Computed values

Sr3Y2BiCu3FeO12 (Amm2) by r2SCAN+U => density of states effective mass for electrons 1.4 m₀, conduction band effective density of states Nc at 300 K 4.1e+19 per cm³, energy difference from the first conduction band to the next with the same spin 0.12 eV, energy distance to the bottom of the conduction band of opposite spin 0.07 eV, hole effective mass mh* 0.68 m₀, m*_DOS,h 1.6 m₀
RbMg3CdSb3 (#25) by r2SCAN+rVV10 => density of states effective mass for electrons 0.59 m₀, conduction band effective density of states Nc at 300 K 1.1e+19 per cm³, energy separation to the next conduction band 0.41 eV, hole effective mass mh* 0.68 m₀, m*_DOS,h 1.7 m₀, VB effective density of states at 300 K 5.8e+19 per cm³
K3Sm2AcTe6 (#12) by r2SCAN+rVV10 => density of states effective mass for electrons 1.2 m₀, conduction band effective density of states Nc at 300 K 3.2e+19 per cm³, energy separation to the next conduction band 0.26 eV, hole effective mass mh* 0.66 m₀, m*_DOS,h 1.1 m₀, VB effective density of states at 300 K 2.9e+19 per cm³
CdCr2SnO6 (#146) by r2SCAN+U => density of states effective mass for electrons 0.45 m₀, conduction band effective density of states Nc at 300 K 7.5e+18 per cm³, energy difference from the first conduction band to the next with the same spin 0.58 eV, hole effective mass mh* 11 m₀, m*_DOS,h 15 m₀, VB effective density of states at 300 K 1.5e+21 per cm³
Cs3PtO2 (#58) by r2SCAN+rVV10 => density of states effective mass for electrons 6.0 m₀, conduction band effective density of states Nc at 300 K 3.6e+20 per cm³, energy difference from the first conduction band to the next with the same spin 0.00 eV, hole effective mass mh* 6.5 m₀, m*_DOS,h 8.4 m₀, VB effective density of states at 300 K 6.1e+20 per cm³
Li4CdO3 (#166) by r²SCAN => density of states effective mass for electrons 0.62 m₀, conduction band effective density of states Nc at 300 K 1.2e+19 per cm³, energy separation to the next conduction band 3.24 eV, hole effective mass mh* 2.1 m₀, m*_DOS,h 4.6 m₀, VB effective density of states at 300 K 2.5e+20 per cm³
Li4ZnH6 (#9) by r²SCAN => density of states effective mass for electrons 4.0 m₀, conduction band effective density of states Nc at 300 K 2e+20 per cm³, energy separation to the next conduction band 0.01 eV, hole effective mass mh* 1.7 m₀, m*_DOS,h 5.3 m₀, VB effective density of states at 300 K 3.1e+20 per cm³
YAgTe2 (#156) by r2SCAN+rVV10 => density of states effective mass for electrons 2.0 m₀, conduction band effective density of states Nc at 300 K 7e+19 per cm³, energy separation to the next conduction band 1.35 eV, hole effective mass mh* 0.53 m₀, m*_DOS,h 1.3 m₀, VB effective density of states at 300 K 3.9e+19 per cm³
Ca2CrSbO6 (P21/m) by r2SCAN+U => density of states effective mass for electrons 1.1 m₀, conduction band effective density of states Nc at 300 K 3e+19 per cm³, energy difference from the first conduction band to the next with the same spin 0.79 eV, hole effective mass mh* 8.0 m₀, m*_DOS,h 6.7 m₀, VB effective density of states at 300 K 4.4e+20 per cm³
Na2ZnS2 (Ibam) by r²SCAN => density of states effective mass for electrons 0.28 m₀, conduction band effective density of states Nc at 300 K 3.6e+18 per cm³, energy separation to the next conduction band 1.23 eV, hole effective mass mh* 1.7 m₀, m*_DOS,h 2.4 m₀, VB effective density of states at 300 K 9.3e+19 per cm³
Sc3TaO7 (#20) by r²SCAN => density of states effective mass for electrons 2.1 m₀, conduction band effective density of states Nc at 300 K 7.6e+19 per cm³, energy separation to the next conduction band 0.01 eV, hole effective mass mh* 2.3 m₀, m*_DOS,h 2.5 m₀, VB effective density of states at 300 K 1e+20 per cm³
Cd5O4(OH)2 (P-3m1) by r2SCAN+rVV10 => density of states effective mass for electrons 0.22 m₀, conduction band effective density of states Nc at 300 K 2.6e+18 per cm³, energy separation to the next conduction band 1.17 eV, hole effective mass mh* 1.7 m₀, m*_DOS,h 6.8 m₀, VB effective density of states at 300 K 4.5e+20 per cm³